Simulation summary

We ran DFT (PBEsol) on AuInN2Sr4 (Amm2, #38) and found that its density of states within about 0.2 eV of the Fermi level is 0.277 states/eV per atom.

We ran DFT (PBE) on AgAuGa2 (Fm-3m, #225) and found that its density of states within about 0.2 eV of the Fermi level is 0.354 states/eV per atom and its mean Fermi velocity is 11.68 10⁵ m/s.